Simulation summary

A substitutional Hg impurity at the Ti site in rutile (titanium(IV) oxide) (total magnetic moment 0 μB for q = +2 and 1 μB for q = +1) was studied in HISS (remark: one charge is never the lowest (negative U); depends on the cell's size; the host also self-traps holes; such barriers missed their lab check, and real ones can be far lower), where its Eb,p (classical, CC diagram, q = +1 before capture) equals 0.01 eV and its Marcus barrier for hole capture in charge state +1 equals 0.00 eV.
A substitutional Bi impurity at the Y site in cubic yttrium(III) oxide in Ia-3 (6-coordinate Y site, mean Y–O bond length 2.28 Å, spin-only moments 1 μB (charge +1) and 0 μB (charge 0)) was studied in r²SCAN (remark: one charge is never the lowest (negative U); the host also self-traps holes; from an extrapolated curve; such barriers missed their lab check, and real ones can be far lower), where its Eb,p (classical, CC diagram, q = 0 before capture) equals 0.01 eV.
Within DD-r2SCAN, a vacancy on the O sublattice in α-quartz germanium oxide (N↑ − N↓ equivalent to 1 μB at q = +1 and 0 μB at q = 0, higher-lying local minimum at q = 0) (remark: one charge is never the lowest (negative U); such barriers missed their lab check, and real ones can be far lower) is found to have a ΔEb for electron capture, q = +1 (classical, from potential energy curves along the configuration coordinate) of 0.35 eV, a Marcus electron-capture barrier, q = +1 of 0.30 eV and a Marcus barrier for hole capture in charge state 0 of 2.23 eV.
Within DD-r2SCAN, a substitutional As impurity at the O site in α-aluminium oxide (total magnetic moment 1 μB for q = 0 and 0 μB for q = -1) (remark: such barriers missed their lab check, and real ones can be far lower) is found to have a ΔEb for electron capture, q = 0 (classical, from potential energy curves along the configuration coordinate) of 2.09 eV and a Marcus electron-capture barrier, q = 0 of 2.09 eV.
A substitutional Al impurity at the Ga site neighboring a vacancy on the O sublattice in monoclinic gallia (CN(O site) = 3 Ga at 1.91 Å on average, CN(Ga site) = 6 O at 2.00 Å on average, total moment 1 μ_B in the +1 charge state and 0 μ_B in the 0 charge state, using the metastable structure of the 0 charge state) was studied in HSE (remark: one charge is never the lowest (negative U); the pair isn't bound at some charges; the host also self-traps holes; such barriers missed their lab check, and real ones can be far lower), where its Eb,p (classical, CC diagram, q = 0 before capture) equals 0.22 eV and its Marcus barrier for hole capture in charge state 0 equals 0.26 eV.
Within DD-r2SCAN, a substitutional C impurity at the Si site neighboring a substitutional Ge impurity at the Si site in beta-trisilicon tetranitride (N↑ − N↓ equivalent to 1 μB at q = +1 and 0 μB at q = 0, higher-lying local minimum at q = 0) (remark: one vibration describes it poorly; from an extrapolated curve; such barriers missed their lab check, and real ones can be far lower) is found to have an Eb,p (classical, CC diagram, q = 0 before capture) of 0.04 eV and a Marcus barrier for hole capture in charge state 0 of 0.01 eV.
A substitutional N impurity at the S site in zinc blende ZnS in F-43m (total magnetic moment 1 μB for q = +2 and 0 μB for q = +1) was studied in DD-r2SCAN (remark: it has rearranged away from the named sites; such barriers missed their lab check, and real ones can be far lower), where its Eb,p (classical, CC diagram, q = +1 before capture) equals 0.12 eV.
A substitutional Ba impurity at the Zr site in baddeleyite (zirconium oxide) (total magnetic moment 1 μB for q = -1 and 0 μB for q = -2) was studied in HSE (remark: one charge is never the lowest (negative U); such barriers missed their lab check, and real ones can be far lower), where its ΔEb for electron capture, q = -1 (classical, from potential energy curves along the configuration coordinate) equals 0.68 eV and its Marcus electron-capture barrier, q = -1 equals 0.99 eV.